[r2SCAN] C₃Mo₂Ta₂(011̄5) surface (space group R3̄m): surface energy = 2.15 J m-2
[r2SCAN] GePtRh₃Zn₃ (space group R3m): V/N = 13.5 Å³ per atom
[r2SCAN] Sc5C3As (space group C2/m): crystallographic density Dx = 4.00 g/cm^3, formation energy with respect to competing phases = 13 meV atom⁻¹, cohesive energy (E_coh) = 5.95 eV/atom, DOS at EF = 0.12 per eV per atom
[r²SCAN+U] Ba₃Ni₂O₅ (space group Cmce): magnetization M = 0.00 Bohr magnetons per atom
[r²SCAN+rVV10] Cu₂FPS₄Sn (space group P2₁), nonmagnetic calculation: E_form = -0.70 eV/atom
[r2SCAN] CoGaGe₂ (space group P3̄m1): crystallographic density Dx = 6.80 g/cm^3, formation energy with respect to competing phases = 18 meV atom⁻¹, cohesive energy (E_coh) = 3.92 eV/atom, DOS at EF = 0.38 per eV per atom
[r2SCAN] BaMo₂O₆ (space group P1̄): V/N = 14.6 Å³ per atom
[PBEsol] KO₃Ta(211) surface (space group Pm3̄m): surface energy = 1.02 J m-2
[r2SCAN] Mn2SeS (space group Pmma): E_form = -0.96 eV/atom
[r²SCAN+rVV10] AgGeSiTe4 (space group C2): crystallographic density Dx = 5.67 g/cm^3, formation energy with respect to competing phases = 44 meV atom⁻¹, cohesive energy (E_coh) = 3.18 eV/atom, DOS at EF = 0.19 per eV per atom
[r2SCAN] epsilon-CoSi(110) surface, nonmagnetic calculation: surface energy = 2.17 J m-2
[r²SCAN+rVV10] O₅SnZr₂ (space group Pnma): crystallographic density Dx = 5.97 g/cm^3, formation energy with respect to competing phases = 68 meV atom⁻¹, cohesive energy (E_coh) = 6.86 eV/atom
[r2SCAN] N₂Sr₃ (space group R3̄c): incompressibility = 58 GPa
[r²SCAN+rVV10] Cd₃Na₂S₆ (space group P1): crystallographic density Dx = 3.76 g/cm^3, cohesive energy (E_coh) = 2.98 eV/atom
[r2SCAN] MgBeWMoN4 (space group R3m): V/N = 9.3 Å³ per atom
[r2SCAN] BiSeY₂(101̄1) surface (space group P6₃/mmc): surface energy = 0.79 J m-2
[r2SCAN] Cu₅Pt₆Ti (space group Cmmm): V/N = 13.7 Å³ per atom
[r2SCAN] B₆Mg₄O₁₃ (space group I4̄3m): V/N = 9.1 Å³ per atom
[r²SCAN+DMFT at 600 K with a fixed double counting, paramagnetic] Sr5La3Ga2V6O24 (space group Cm), double counting: fixed, bands: r2scan, kelvin: 600: theoretical paramagnetic-phase band gap from dynamical mean-field theory = 0.0 eV, largest long-time local moment (z component, paramagnetic DMFT) = 0.81 μ_B, max. local √⟨m_z²⟩ (DMFT) = 1.66 μ_B
[r2SCAN] Mg₃N₃Sc (space group P1): V/N = 12.0 Å³ per atom
[r2SCAN] Al₃MnN₄ (space group Cm): V/N = 10.3 Å³ per atom
[r2SCAN] Al₂B₃Mn₃Sc₂ (space group C2/m): shear modulus = 72 GPa, Young's modulus E = 174 GPa
[r2SCAN] BaO₅Sb₂Zn (space group Pbcm): E_form = -1.83 eV/atom
[r2SCAN] O₅ScSr₄ (space group R3̄m): V/N = 16.6 Å³ per atom